Computed values

formula	symmetry	system	theory	remark	result	lab value
ordered Al0.5Ga0.5S	Cm, No. 8	constrained to the AlGaSe2 lattice	DFT (LDA)	-	computed smallest direct gap 1.297 eV	-
AgAlS2	P4_2/m, No. 84	-	hybrid DFT (HSE06)	-	computed smallest direct gap 4.113 eV; shear modulus (Hill average) 4.84 GPa; Young's modulus (Hill average) 11.66 GPa; elastic constant C11 14.13 GPa; elastic constant C12 -4.72 GPa; elastic constant C13 1.01 GPa	AgAlS2 (chalcopyrite, I-42d): band gap = 3.13 eV
Ca2AuO2I	R-3m, No. 166	-	hybrid DFT (HSE06)	-	computed smallest direct gap 3.982 eV	-
K4LiCuAsSb	Cm	-	r2SCAN+rVV10	-	computed smallest direct gap 1.529 eV	-
Cd4Hg2SeTe5	Cm, No. 8	-	hybrid DFT (HSE06)	-	computed smallest direct gap 0.816 eV	-
BaSrTiS4	I4mm, No. 107	-	DFT (r2SCAN)	doubtful: the gap is so narrow that the bands may be crossed or inverted	computed smallest direct gap 0.377 eV	-
ordered Sn0.5Si0.5O2	Pmmm, No. 47	-	mBJ	-	computed smallest direct gap 3.221 eV	-
Ge5Se3Te2	C2/m	at 1.5 GPa	GW (G0W0 from r2SCAN)	doubtful: the gap is so narrow that the bands may be crossed or inverted	computed smallest direct gap 0.144 eV	-
Ta3SBr7	Cm	-1.5% uniaxial strain along [010]	HSE06+D3(BJ)	-	computed smallest direct gap 1.636 eV; median energy of the optical transitions 6.494 eV	-
CsCl-type CsBr	-	-2.4% (110) biaxial strain, out-of-plane dimension fixed	hybrid DFT (HSE06)	-	computed smallest direct gap 5.671 eV; energy relative to the unstrained cell 5.189 meV/atom; mean in-plane stress, positive in tension -0.880 GPa	unstrained CsBr (CsCl type, Pm-3m): band gap = 7.3 eV (mostly low-temperature values)
C18H8N4O2	C2/m	at 2 GPa	HSE06+D3	-	computed smallest direct gap 2.699 eV	-
Cs2AgAuCl5F	Fmm2, No. 42	-	hybrid DFT (HSE06)	-	computed smallest direct gap 2.127 eV	-
LaAgSeSO8	P3m1, No. 156	(0001)-plane biaxial strain: +2.4%	DFT (LDA)	-	computed smallest direct gap 2.825 eV	-
C10H6As4S4	Fmmm, No. 69	-	HISS	-	computed smallest direct gap 0.693 eV	-
C3H5N9	P-1, No. 2	-	HSE06+D3	-	computed smallest direct gap 4.794 eV	-
AgScSeTe	R3m	-	WC	-	computed smallest direct gap 0.567 eV	-
Cu2TiSe2Te	Imm2, No. 44	+3% (001) biaxial strain, out-of-plane dimension fixed	hybrid DFT (HSE06)	-	computed smallest direct gap 1.572 eV; energy relative to the unstrained cell 12.19 meV/atom; mean in-plane stress, positive in tension 3.110 GPa	-
C4H12Cl2PtS2	P2_1/c, No. 14	P = 1 GPa	r2SCAN+D3(BJ)	-	computed smallest direct gap 2.913 eV	-
CsAgZnSe2	Cmme, No. 67	-	hybrid DFT (HSE06)	-	computed smallest direct gap 2.827 eV; hole mass (harmonic mean over directions) 0.861 m_e	-
K2TeBr4I2	C2/m, No. 12	(010)-plane biaxial strain: -2%	HSEsol	-	computed smallest direct gap 2.696 eV	-
Ag2HgSnSTe3	Cc, No. 9	-	hybrid DFT (HSE06)	-	computed smallest direct gap 0.342 eV	-
C4H5NO4S	P-1, No. 2	(001)-plane biaxial strain: +1.5%	HSE06+D3	-	computed smallest direct gap 5.027 eV	-
CIN	Pmmn, No. 59	-	HSE06+D3(BJ)	-	computed smallest direct gap 4.928 eV	-
LaScCu2O4	P-3m1, No. 164	-	hybrid DFT (HSE06)	-	computed smallest direct gap 3.679 eV; shear modulus (Hill average) 29.93 GPa; Young's modulus (Hill average) 82.85 GPa; elastic constant C11 159.0 GPa; elastic constant C12 78.84 GPa; elastic constant C13 90.49 GPa	-
RaAg2SiTe4	I222, No. 23	-	SCAN	-	computed smallest direct gap 0.220 eV	-
Mg2Cu3SbO6	R-3c, No. 167	-	LAK	-	computed smallest direct gap 1.557 eV	-
SnHf2SSe5	Cm	-	HSE06+D3(BJ)	-	computed smallest direct gap 1.755 eV	-
CsRbLi2SnO4	P-1	-	hybrid DFT (HSE06)	-	computed smallest direct gap 4.455 eV	-
cubic WO3	-	P = 10 GPa	DFT (r2SCAN)	-	computed smallest direct gap 2.114 eV	WO3 (P21/c) at ambient pressure: smallest direct gap = 3.5 eV (direct optical gap, photoelectrochemical)
Al4Se4TeS	Pmm2, No. 25	+3% (100) biaxial strain, out-of-plane dimension fixed	GW (G0W0 from r2SCAN)	-	computed smallest direct gap 3.859 eV	-
C8H9ClN2O3	P-1, No. 2	-	HSE06+D3	-	computed smallest direct gap 4.357 eV	-
InAl2P2As	P3m1	-	hybrid DFT (HSE06)	-	computed smallest direct gap 1.641 eV; hole mass (harmonic mean over directions) 0.295 m_e	-